AlZnK3O4 (#23)
functional: DD-r2SCANH with spin-orbit coupling
offset of the lowest direct gap above the band gap computed with DD-r²SCANH: 0.37 eV

CdCu2I4 (#121)
functional: DD-r2SCANH with spin-orbit coupling
offset of the lowest direct gap above the band gap computed with DD-r²SCANH: 0.00 eV

BaTa2O11As2 (#8)
functional: DD-r2SCANH with spin-orbit coupling
offset of the lowest direct gap above the band gap computed with DD-r²SCANH: 0.07 eV

SrTiF6 (R-3m)
functional: DD-r2SCANH with spin-orbit coupling
offset of the lowest direct gap above the band gap computed with DD-r²SCANH: 0.13 eV

thortveitite-type calcium pyroarsenate
functional: DD-r2SCANH with spin-orbit coupling
offset of the lowest direct gap above the band gap computed with DD-r²SCANH: 0.00 eV

rhombohedral lanthanum aluminum oxide (#167)
functional: DD-r2SCANH with spin-orbit coupling
offset of the lowest direct gap above the band gap computed with DD-r²SCANH: 0.02 eV

Ca3GeO4Cl2 (#62)
functional: DD-r2SCANH with spin-orbit coupling
offset of the lowest direct gap above the band gap computed with DD-r²SCANH: 0.00 eV

YLuO2Br2 (#51)
functional: DD-r2SCANH with spin-orbit coupling
offset of the lowest direct gap above the band gap computed with DD-r²SCANH: 0.00 eV

SrCl2·2H2O (#15)
functional: DD-r2SCANH with spin-orbit coupling
offset of the lowest direct gap above the band gap computed with DD-r²SCANH: 0.00 eV

Ba2YTaO6 (barium yttrium tantalate) (#225)
functional: DD-r2SCANH with spin-orbit coupling
offset of the lowest direct gap above the band gap computed with DD-r²SCANH: 0.00 eV

glaserite-type Na2BaMgP2O8 (#164)
functional: DD-r2SCANH with spin-orbit coupling
offset of the lowest direct gap above the band gap computed with DD-r²SCANH: 0.04 eV

BeSiN2 (beryllium silicon nitride) (#92)
functional: DD-r2SCANH
offset of the lowest direct gap above the band gap computed with DD-r²SCANH: 0.24 eV

LiAlSi2O6 (C2/c)
functional: DD-r2SCANH
offset of the lowest direct gap above the band gap computed with DD-r²SCANH: 0.10 eV

ordered Mg0.5Zn0.5O (#166)
functional: DD-r2SCANH with spin-orbit coupling
offset of the lowest direct gap above the band gap computed with DD-r²SCANH: 0.39 eV

ZnGa2O4 (zinc gallate) (#160)
functional: DD-r2SCANH with spin-orbit coupling
offset of the lowest direct gap above the band gap computed with DD-r²SCANH: 0.00 eV

RbAl(SO4)2 (rubidium aluminium sulfate) (#164)
functional: DD-r2SCANH with spin-orbit coupling
offset of the lowest direct gap above the band gap computed with DD-r²SCANH: 0.03 eV

CsSbF6 (cesium hexafluoroantimonate) (#148)
functional: DD-r2SCANH with spin-orbit coupling
offset of the lowest direct gap above the band gap computed with DD-r²SCANH: 0.15 eV

Y2ScO3Br3 (C2/m)
functional: DD-r2SCANH with spin-orbit coupling
offset of the lowest direct gap above the band gap computed with DD-r²SCANH: 0.02 eV

Na2MoO4 (sodium molybdate) (#63)
functional: DD-r2SCANH with spin-orbit coupling
offset of the lowest direct gap above the band gap computed with DD-r²SCANH: 0.09 eV

RbBr2F (#129)
functional: DD-r2SCANH with spin-orbit coupling
offset of the lowest direct gap above the band gap computed with DD-r²SCANH: 0.00 eV

Pb2Cs6O5 (#12)
functional: DD-r2SCANH with spin-orbit coupling
offset of the lowest direct gap above the band gap computed with DD-r²SCANH: 0.02 eV

delafossite copper gallium oxide (#166)
functional: DD-r2SCANH with spin-orbit coupling
offset of the lowest direct gap above the band gap computed with DD-r²SCANH: 1.30 eV

YOCl (yttrium oxychloride) (#166)
functional: DD-r2SCANH with spin-orbit coupling
offset of the lowest direct gap above the band gap computed with DD-r²SCANH: 0.50 eV

TiOBr2 (titanium oxydibromide) (#12)
functional: DD-r2SCANH with spin-orbit coupling
offset of the lowest direct gap above the band gap computed with DD-r²SCANH: 0.00 eV